{"compound": "fluorinated β-Ga2O3(010), with 2.9 terminal F and 8.7 bridging F per nm²", "system": "etch step *GaF2 + HCl(g) → *GaF2-Cl + H (on 1 O) (HCl splitting its H-Cl bond), at a site with one Ga that starts bonded to F at 1.75, F at 1.99, O at 1.87, O at 1.87 and O at 2.05 Å, 1.37 nm² cell", "method": "RPBE//r2SCAN+rVV10", "remark": "not checked against measurements; the surface is metastable, as it has a lower form", "reactant adsorption energy (negative if bound) [eV]": -0.01, "energy change on forming the product from the separated reactants [eV]": 0.07}
{"compound": "hydroxylated rutile SnO2(110), with 4.7 terminal OH and 4.7 bridging OH per nm²", "system": "reaction O-In(NMe2)2* + H2O → O-In(NMe2)(OH)* + HNMe2 (co-reactant's ligand exchange; following O-H* + In(NMe2)3 → O-In(NMe2)2* + HNMe2; the grafted In is bonded to one O and one OH of the surface), 1.29 nm² cell", "method": "rev-vdW-DF2//r2SCAN+rVV10", "remark": "not checked against measurements; sensitive to the slab's thickness; the starting fragment isn't quite the equation's", "adsorption energy before reaction (negative if bound) [eV]": -0.92, "energy change on going from the separated reactants to the separated products [eV]": -0.22, "overall reaction energy at the best site found, separated reactants to separated products [eV]": -0.35, "ΔE_rxn from the separated reactants to the adsorbed products, prior to desorption [eV]": -0.98, "energy needed to release the adsorbed product into the gas phase [eV]": 0.76}
{"compound": "MgF2(110)", "system": "ligand transfer F* + Sn(acac)2 → acac* + SnF(acac), which hands acac to a top Mg atom (originally bonded to 5 F), 1.58 nm² supercell", "method": "rev-vdW-DF2//r2SCAN+rVV10", "remark": "not checked against measurements", "adsorption energy before reaction (negative if bound) [eV]": -1.09, "energy change of reaction, separated reactants to products after desorption [eV]": -0.48, "ΔE_rxn (separated reactants → adsorbed products, before desorption) [eV]": -0.58, "energy of the desorbed gaseous product relative to its adsorbed state [eV]": 0.09}
{"compound": "α-cristobalite SiO2(101) surface with a coverage of 4.9 Cl/nm²", "system": "etch step (*O)3SiCl + H2O(g) → (*O)2SiCl(OH) + *OH (H2O breaking the Si-O back bond), cell area 1.63 nm²", "method": "HSE06-D3(BJ)//r2SCAN+rVV10 with a CCSD(T) cluster correction", "remark": "not checked against measurements", "reactant adsorption energy (negative if bound) [eV]": -0.18, "energy change on forming the product from the separated reactants [eV]": 0.05}
{"compound": "α-AlF3(01-12) + 1 AlF3", "system": "ligand transfer F* + AlCl3 → Cl* + AlFCl2, which hands Cl to the added Al atom (originally bonded to 5 F), 1.92 nm² supercell", "method": "ωB97M-V//r2SCAN+rVV10", "remark": "not checked against measurements", "adsorption energy before reaction (negative if bound) [eV]": -2.46, "energy change of reaction, separated reactants to products after desorption [eV]": 0.06, "ΔE_rxn (separated reactants → adsorbed products, before desorption) [eV]": -1.48, "energy of the desorbed gaseous product relative to its adsorbed state [eV]": 1.54}
{"compound": "bare TiC(100)", "system": "etch step SF6(g) → 2 F (each on 1 Ti) + SF4 (on 1 Ti), where the SF4 is held only through its F, with no bond from its S to the surface (SF6 breaking its S-F bond), 1.21 nm² cell", "method": "RPBE//r2SCAN+rVV10", "remark": "not checked against measurements", "adsorption energy before reaction (negative if bound) [eV]": 0.20, "energy of the product relative to the separated reactants [eV]": -2.25}
{"compound": "H-terminated Si(100)-(2×1), one H per dimer atom", "system": "etch step (*Si)SiCl3 + Cl(g) → *Si• + SiCl4(g) (Cl• breaking the last Si-Si back bond; once the site has reacted with 2 HCl), 1.18 nm² supercell", "method": "HSE06-D3(BJ)//r2SCAN+rVV10", "remark": "not checked against measurements; without the halogen atom's spin-orbit coupling", "adsorption energy before reaction (negative if bound) [eV]": -0.20}
{"compound": "hydroxylated (001) surface of anatase TiO2, bearing 4.7 terminal OH groups per square nanometre", "system": "reaction O-H* + ZrCl4 → O-ZrCl3* + HCl (first ligand exchange), 1.28 nm² supercell", "method": "RPBE//r2SCAN+rVV10", "remark": "not checked against measurements", "adsorption energy before reaction (negative if bound) [eV]": 0.59, "energy change on going from the separated reactants to the separated products [eV]": 0.53, "overall reaction energy at the best site found, separated reactants to separated products [eV]": 0.05}
{"compound": "Ge(110) surface with each topmost Ge atom bonded to one H atom", "system": "etch step (*Ge)(*GeH)GeI2 + HI(g) → (*Ge)GeI3 + *GeH2 (HI breaking the Ge-Ge chain bond; once the site has reacted with 1 HI), cell area 1.36 nm²", "method": "HSE06-D3(BJ)//r2SCAN+rVV10", "remark": "not checked against measurements", "reactant adsorption energy (negative if bound) [eV]": -0.37}
{"compound": "β-Si3N4(0001) with 6.0 NH2 and 6.0 NH per nm²", "system": "reaction N-H* + GeH4 → N-GeH3* + H2 (first ligand exchange), 1.50 nm² cell", "method": "HSE06-D3(BJ)//r2SCAN+rVV10 with a ωB97M-V cluster correction", "remark": "not checked against measurements", "reactant adsorption energy (negative if bound) [eV]": -0.28, "final-state energy with the by-product desorbed, referenced to the isolated reactants [eV]": -0.06, "energy of the adsorbed products relative to the separated reactants, prior to desorption [eV]": -0.13, "energy change on desorption of the product molecule (adsorbed → gas) [eV]": 0.07}
{"compound": "wurtzite ZnO(10-10), hydroxylated with 3.0 nm⁻² terminal OH, 3.0 nm⁻² bridging OH and 3.0 nm⁻² H2O", "system": "reaction O-H* + BCl3 → O-BCl2* + HCl (first ligand exchange), 1.34 nm² supercell", "method": "r2SCAN+rVV10", "remark": "not checked against measurements; other bonds change too", "adsorption energy before reaction (negative if bound) [eV]": -1.92, "energy change on going from the separated reactants to the separated products [eV]": -0.77}
{"compound": "fluorinated α-Al2O3 (0001) surface with an F coverage of 15.3 nm⁻²", "system": "ligand transfer F* + Al(CH3)3 → CH3* + AlF(CH3)2, which hands CH3 to a top Al atom (originally bonded to 3 O and 3 F; already with 1 CH3 in place of as many F), 1.37 nm² supercell", "method": "r2SCAN+rVV10", "remark": "not checked against measurements", "adsorption energy before reaction (negative if bound) [eV]": -0.45, "overall reaction energy for the lowest-energy surface structure found, separated reactants to separated products [eV]": 1.13}
{"compound": "amorphous Si2N2O with NH2, OH and NH surface densities of 1.7, 3.4 and 3.4 nm⁻², respectively", "system": "etch step (*N)(*O)2Si(NH2) + H2O(g) → (*O)2Si(NH2)(OH) + *NH (H2O breaking the Si-N back bond), Si site with initial bond lengths Si-O 1.63, 1.64 Å and Si-N 1.71, 1.72 Å, breaking the 1.72 Å bond, 1.18 nm² cell", "method": "r2SCAN+rVV10", "remark": "not checked against measurements; one patch of a glass that a learned potential made; one site of one small amorphous model; the surface is metastable, as it has a lower form", "reactant adsorption energy (negative if bound) [eV]": -0.92, "E(product) − E(separated reactants) at the best site found [eV]": -0.18}
{"compound": "amorphous HfO2 with 6.7 F per nm²", "system": "ligand transfer F* + GeCl4 → Cl* + GeFCl3, which hands Cl to a top Hf atom (originally bonded to 5 F and 1 O), 1.19 nm² cell", "method": "HSE06-D3(BJ)//r2SCAN+rVV10", "remark": "not checked against measurements; one patch of a glass that a learned potential made; the surface is metastable, as it has a lower form", "adsorption energy before reaction (negative if bound) [eV]": -0.83, "energy change of reaction, separated reactants to products after desorption [eV]": 0.31, "ΔE_rxn (separated reactants → adsorbed products, before desorption) [eV]": -0.30, "energy of the desorbed gaseous product relative to its adsorbed state [eV]": 0.61}
{"compound": "H-terminated 3C-SiC(001)-(2×1)", "system": "reaction SiCl2(g) + H* → SiHCl2* (insertion in a surface bond) at a surface Si atom, 1.52 nm² supercell", "method": "RPBE//r2SCAN+rVV10", "remark": "not checked against measurements", "adsorption energy before reaction (negative if bound) [eV]": 0.20, "E(product) − E(separated reactants) [eV]": -0.77}
{"compound": "GaAs(110), with one OH on each top Ga and one H on each top As", "system": "reaction O-H* + TiCl4 → O-TiCl3* + HCl (first ligand exchange), 1.35 nm² cell", "method": "rev-vdW-DF2//r2SCAN+rVV10", "remark": "not checked against measurements", "adsorption energy before reaction (negative if bound) [eV]": -0.96, "energy change on going from the separated reactants to the separated products [eV]": -0.59, "overall reaction energy at the best site found, separated reactants to separated products [eV]": -0.69, "ΔE_rxn from the separated reactants to the adsorbed products, prior to desorption [eV]": -0.89, "energy needed to release the adsorbed product into the gas phase [eV]": 0.29}
{"compound": "clean InN(000-1) 2x2, In adatom model", "system": "reaction AlCl3(g) → AlCl2* + Cl* (dissociative adsorption; AlCl2 goes to the N rest atom and Cl to the In adatom) at an adatom and the nearest rest atom (bare In and bare N), 1.30 nm² supercell", "method": "r2SCAN+rVV10", "remark": "not checked against measurements", "adsorption energy before reaction (negative if bound) [eV]": -4.42, "E(product) − E(separated reactants) [eV]": -4.41}
{"compound": "(001)-oriented silicon with a chemisorbed hydrogen adlayer (2×1 reconstruction)", "system": "reaction Ga(CH3)3(g) + H* → Ga(CH3)2* + CH4(g) (exchange with a surface group; the two bonds swap partners) at a surface Ge atom next to Ge, cell area 2.36 nm²", "method": "HSE06-D3(BJ)//r2SCAN+rVV10 with a CCSD(T) cluster correction", "remark": "not checked against measurements", "reactant adsorption energy (negative if bound) [eV]": -0.51, "final-state energy with the by-product desorbed, referenced to the isolated reactants [eV]": -1.19, "energy of the adsorbed products relative to the separated reactants, prior to desorption [eV]": -1.38, "energy change on desorption of the product molecule (adsorbed → gas) [eV]": 0.19}
{"compound": "ScF3(100) surface at its five-coordinated site", "system": "ligand transfer F* + Al(C2H5)3 → C2H5* + AlF(C2H5)2, which hands C2H5 to a top Sc atom (originally bonded to 5 F), 1.62 nm² supercell", "method": "rev-vdW-DF2//r2SCAN+rVV10", "remark": "not checked against measurements", "adsorption energy before reaction (negative if bound) [eV]": -1.73, "ΔE_rxn (separated reactants → adsorbed products, before desorption) [eV]": -0.69, "overall reaction energy for the lowest-energy surface structure found, separated reactants to separated products [eV]": 0.77}
{"compound": "clean Ge(001)-(2×1)", "system": "reaction H2O(g) → OH* + H* (dissociative adsorption; OH goes to the Sn atom and H to the Ge atom) at neighbouring atoms of two dimers in one row (bare Ge and bare Sn), 2.56 nm² supercell", "method": "rev-vdW-DF2//r2SCAN+rVV10", "remark": "not checked against measurements", "adsorption energy before reaction (negative if bound) [eV]": -0.52, "E(product) − E(separated reactants) [eV]": -0.41}
{"compound": "LaF3(0001)", "system": "ligand transfer F* + HCOOH → HCOO* + HF, which hands HCOO to a top La atom (originally bonded to 9 F), 1.33 nm² supercell", "method": "r2SCAN+rVV10", "remark": "not checked against measurements", "adsorption energy before reaction (negative if bound) [eV]": -1.02, "energy change of reaction, separated reactants to products after desorption [eV]": 0.00, "ΔE_rxn (separated reactants → adsorbed products, before desorption) [eV]": -0.96, "energy of the desorbed gaseous product relative to its adsorbed state [eV]": 0.96}
{"compound": "GaN(0001) with adsorbed H", "system": "reaction SiH2Cl2(g) + H* → SiH2Cl* + HCl(g) (exchange with a surface group; the molecule's Cl atom bonds to the surface group's H atom, and the rest of the molecule stays on the surface) at a surface Ga atom, H on 3 of every 4 surface atoms, 1.05 nm² slab cell", "method": "ωB97M-V//r2SCAN+rVV10", "remark": "not checked against measurements", "adsorption energy before reaction (negative if bound) [eV]": -0.80, "energy change on going from the separated reactants to the separated products [eV]": 0.69, "ΔE_rxn from the separated reactants to the adsorbed products, prior to desorption [eV]": -0.15, "energy needed to release the adsorbed product into the gas phase [eV]": 0.84}
{"compound": "bare bixbyite In2O3(111) slab", "system": "etch step *InF2 + HF(g) → *InF2-F + H (on 1 O), where F is shared with In and In (HF splitting its H-F bond; once the site has reacted with 2 HF), cell area 1.78 nm²", "method": "HSE06-D3(BJ)//r2SCAN+rVV10", "remark": "not checked against measurements", "reactant adsorption energy (negative if bound) [eV]": -1.21, "energy change on forming the product from the separated reactants [eV]": 0.01}
{"compound": "hexagonal La2O3(0001) hydroxylated to 10.0 OH/nm²", "system": "reaction O-TiCl3* + H2O → O-TiCl2(OH)* + HCl (co-reactant's ligand exchange; following O-H* + TiCl4 → O-TiCl3* + HCl; the grafted Ti is bonded to one O and two OH of the surface), 1.20 nm² supercell", "method": "r2SCAN+rVV10", "remark": "not checked against measurements", "adsorption energy before reaction (negative if bound) [eV]": -0.99, "energy change on going from the separated reactants to the separated products [eV]": 0.52, "ΔE_rxn from the separated reactants to the adsorbed products, prior to desorption [eV]": -0.12, "energy needed to release the adsorbed product into the gas phase [eV]": 0.64}